Calculations on a tin diselenide/zirconium diselenide van der Waals heterostructure with r2SCAN+rVV10 with HSE06 band edges (remark: this method failed a lab check: barrier for holes) yield a valence band discontinuity ΔE_v (positive if higher in the bottom layer) of 0.525 eV.

With r2SCAN+rVV10 with HSE06 band edges, we obtain for a Mo0.25W0.75S2/hafnium diselenide van der Waals heterostructure (remark: this method failed a lab check: barrier for holes) a valence band discontinuity ΔE_v (positive if higher in the bottom layer) of 0.096 eV.

With r2SCAN+rVV10 with HSE06 band edges, we obtain for a WSeTe/ZrSSe van der Waals heterostructure (remark: unreliable, as it has next to no gap; this method failed a lab check: barrier for holes) a valence band discontinuity ΔE_v (positive if higher in the bottom layer) of -1.253 eV.

With r2SCAN+rVV10 with HSE06 band edges, we obtain for a germanium diiodide/platinum diselenide van der Waals heterostructure (remark: this method failed a lab check: barrier for holes) a valence band discontinuity ΔE_v (positive if higher in the bottom layer) of 0.440 eV.